Computed values

At the r²SCAN level, tetragonal titanium aluminum germanide (Ti₄AlGe₇) (I-4m2) shows a zz component of the Al electric-field-gradient tensor in its principal axis system of -0.98 ×10²¹ V/m², a η of the EFG at Al of 0.00, an abs(CQ) for Al of 3.48 MHz and a highest-frequency Al NQR line of 1.04 MHz.
At the r²SCAN level, rhombohedral Sc₃Fe₈Zn intermetallic (R3m) shows a zz component of the Zn electric-field-gradient tensor in its principal axis system of -0.05 ×10²¹ V/m², a η of the EFG at Zn of 0.00, an abs(CQ) for Zn of 0.154 MHz and a highest-frequency Zn NQR line of 0.046 MHz.
According to r²SCAN, monoclinic Cu1 O8 P3 (C2/m) has a zz component of the Cu electric-field-gradient tensor in its principal axis system of -8.14 ×10²¹ V/m², a η of the EFG at Cu of 0.14, an abs(CQ) for Cu of 43.3 MHz and a highest-frequency Cu NQR line of 21.7 MHz.
At the r²SCAN level, hexagonal Pd₃Zn₃Al₂ intermetallic (P-62m) shows a zz component of the Pd electric-field-gradient tensor in its principal axis system of -7.12 ×10²¹ V/m², a η of the EFG at Pd of 0.11, an abs(CQ) for Pd of 114 MHz, a highest-frequency Pd NQR line of 34.0 MHz, a zz component of the Zn electric-field-gradient tensor in its principal axis system of -5.32 ×10²¹ V/m² and a η of the EFG at Zn of 0.46.
According to r2SCAN+rVV10, cubic SrRh₄Bi₁₂ intermetallic (Im-3) has a zz component of the Sr electric-field-gradient tensor in its principal axis system of 0.00 ×10²¹ V/m², a zz component of the Bi electric-field-gradient tensor in its principal axis system of -30.0 ×10²¹ V/m², a η of the EFG at Bi of 0.22, an abs(CQ) for Bi of 306 MHz and a highest-frequency Bi NQR line of 50.8 MHz.
At the r2SCAN+rVV10 level, orthorhombic barium iron telluride (Ba₂FeTe₃) (Pnma) shows a zz component of the Fe electric-field-gradient tensor in its principal axis system of -13.3 ×10²¹ V/m² and a η of the EFG at Fe of 0.28.
At the r²SCAN level, monoclinic Ag₂Zn₈Al₃ intermetallic (P2/m) shows a zz component of the Ag electric-field-gradient tensor in its principal axis system of -1.73 ×10²¹ V/m² and a η of the EFG at Ag of 0.73.
At the r2SCAN+rVV10 level, monoclinic Pt1 S2 Se4 Ta2 (C2/m) shows a zz component of the Ta electric-field-gradient tensor in its principal axis system of 10.5 ×10²¹ V/m², a η of the EFG at Ta of 0.98, an abs(CQ) for Ta of 804 MHz, a highest-frequency Ta NQR line of 155 MHz, a zz component of the S electric-field-gradient tensor in its principal axis system of -1.82 ×10²¹ V/m² and a η of the EFG at S of 0.76.
At the r2SCAN+rVV10 level, triclinic C₁₂H₃₈CuO₁₄S₈ (P-1) shows a zz component of the Cu electric-field-gradient tensor in its principal axis system of -18.7 ×10²¹ V/m², a η of the EFG at Cu of 0.20, an abs(CQ) for Cu of 99.3 MHz and a highest-frequency Cu NQR line of 50.0 MHz.
According to r2SCAN+U, NiMn2O6 (P-31m) has a zz component of the Ni electric-field-gradient tensor in its principal axis system of -0.16 ×10²¹ V/m², a η of the EFG at Ni of 0.00, an abs(CQ) for Ni of 0.626 MHz, a highest-frequency Ni NQR line of 0.313 MHz, a zz component of the Mn electric-field-gradient tensor in its principal axis system of 1.70 ×10²¹ V/m² and a η of the EFG at Mn of 0.00.
According to r2SCAN+rVV10, TlAg2AuBr6 (P1) has a zz component of the Tl electric-field-gradient tensor in its principal axis system of 9.46 ×10²¹ V/m² and a η of the EFG at Tl of 0.81.
According to r²SCAN, rhombohedral silver rhenium fluoride (Ag₆ReF₁₂) (R-3) has a zz component of the Ag electric-field-gradient tensor in its principal axis system of 4.51 ×10²¹ V/m², a η of the EFG at Ag of 0.95, a zz component of the Re electric-field-gradient tensor in its principal axis system of -2.13 ×10²¹ V/m², a η of the EFG at Re of 0.00, an abs(CQ) for Re of 100 MHz and a highest-frequency Re NQR line of 30.0 MHz.
According to r²SCAN, orthorhombic lanthanum cobalt silicide (LaCoSi₃) (Cmmm) has a zz component of the La electric-field-gradient tensor in its principal axis system of 4.13 ×10²¹ V/m², a η of the EFG at La of 0.78, an abs(CQ) for La of 20.6 MHz, a highest-frequency La NQR line of 4.12 MHz, a zz component of the Co electric-field-gradient tensor in its principal axis system of -4.70 ×10²¹ V/m² and a η of the EFG at Co of 0.29.
At the r²SCAN level, La2Rh4InGa3 (P-4m2) shows a zz component of the La electric-field-gradient tensor in its principal axis system of 2.02 ×10²¹ V/m², a η of the EFG at La of 0.03, an abs(CQ) for La of 10.1 MHz, a highest-frequency La NQR line of 2.16 MHz, a zz component of the In electric-field-gradient tensor in its principal axis system of -3.37 ×10²¹ V/m² and a η of the EFG at In of 0.00.
According to r²SCAN, cubic SrAgAu₄ intermetallic (F-43m) has a zz component of the Sr electric-field-gradient tensor in its principal axis system of 0.00 ×10²¹ V/m² and a zz component of the Ag electric-field-gradient tensor in its principal axis system of 0.00 ×10²¹ V/m².
At the r²SCAN level, orthorhombic As1 H1 O5 Sr1 Zn1 (P2₁2₁2₁) shows a zz component of the Sr electric-field-gradient tensor in its principal axis system of -5.04 ×10²¹ V/m², a η of the EFG at Sr of 0.32, an abs(CQ) for Sr of 37.1 MHz, a highest-frequency Sr NQR line of 6.14 MHz, a zz component of the Zn electric-field-gradient tensor in its principal axis system of -9.80 ×10²¹ V/m² and a η of the EFG at Zn of 0.29.
At the r²SCAN level, hexagonal calcium palladium germanide (Ca₂PdGe₃) (P6/mmm) shows a zz component of the Pd electric-field-gradient tensor in its principal axis system of 13.7 ×10²¹ V/m², a η of the EFG at Pd of 0.00, an abs(CQ) for Pd of 219 MHz, a highest-frequency Pd NQR line of 65.6 MHz, a zz component of the Ge electric-field-gradient tensor in its principal axis system of -5.20 ×10²¹ V/m² and a η of the EFG at Ge of 0.60.
According to r2SCAN+rVV10, monoclinic magnesium plutonium bromide (MgPu₂Br₆) (C2/m) has a zz component of the Mg electric-field-gradient tensor in its principal axis system of 0.24 ×10²¹ V/m², a η of the EFG at Mg of 0.77, an abs(CQ) for Mg of 1.17 MHz and a highest-frequency Mg NQR line of 0.321 MHz.
At the r²SCAN level, SrZrPt2Ga2 (P-3m1) shows a zz component of the Sr electric-field-gradient tensor in its principal axis system of -6.22 ×10²¹ V/m², a η of the EFG at Sr of 0.00, an abs(CQ) for Sr of 45.9 MHz, a highest-frequency Sr NQR line of 7.64 MHz, a zz component of the Zr electric-field-gradient tensor in its principal axis system of 3.04 ×10²¹ V/m² and a η of the EFG at Zr of 0.00.
At the r2SCAN+rVV10 level, Na2MgI2Br2 (Cmmm) shows a zz component of the Br electric-field-gradient tensor in its principal axis system of 5.96 ×10²¹ V/m², a η of the EFG at Br of 0.04, an abs(CQ) for Br of 44.5 MHz and a highest-frequency Br NQR line of 22.2 MHz.
At the r²SCAN level, rhombohedral Sc₃NbCo₈ intermetallic (R3m) shows a zz component of the Nb electric-field-gradient tensor in its principal axis system of -0.16 ×10²¹ V/m², a η of the EFG at Nb of 0.00, an abs(CQ) for Nb of 1.23 MHz and a highest-frequency Nb NQR line of 0.205 MHz.
According to r2SCAN+rVV10, monoclinic francium rubidium bismuth chloride (Fr₂RbBiCl₆) (P2₁/c) has a zz component of the Bi electric-field-gradient tensor in its principal axis system of 1.39 ×10²¹ V/m², a η of the EFG at Bi of 1, an abs(CQ) for Bi of 14.2 MHz and a highest-frequency Bi NQR line of 2.16 MHz.
According to r²SCAN, orthorhombic LaMg₂Ga₆ intermetallic (Immm) has a zz component of the La electric-field-gradient tensor in its principal axis system of 11.9 ×10²¹ V/m², a η of the EFG at La of 0.35, an abs(CQ) for La of 59.1 MHz, a highest-frequency La NQR line of 12.5 MHz, a zz component of the Mg electric-field-gradient tensor in its principal axis system of -0.78 ×10²¹ V/m² and a η of the EFG at Mg of 0.58.
At the r²SCAN level, orthorhombic Nb₃V₂Ru intermetallic (Cmmm) shows a zz component of the V electric-field-gradient tensor in its principal axis system of -1.32 ×10²¹ V/m², a η of the EFG at V of 0.09, an abs(CQ) for V of 1.66 MHz, a highest-frequency V NQR line of 0.356 MHz, a zz component of the Ru electric-field-gradient tensor in its principal axis system of 5.78 ×10²¹ V/m² and a η of the EFG at Ru of 0.04.